{"compound": "Fe2Pd3Pt3", "space_group": "Fmmm, orthorhombic", "method": "LDA", "remark": "not the ground state", "Ku [MJ/m³]": -3.424, "orbital moment m_orb of the most strongly magnetic element [Bohr magnetons]": 0.084, "mixing energy relative to FePd3 and FePt3 in the Pm-3m structure [meV atom⁻¹]": -12.97, "Hill-averaged Poisson ratio": 0.330, "speed of sound (longitudinal, polycrystalline) [km s⁻¹]": 4.951, "vt (polycrystal) [km s⁻¹]": 2.494}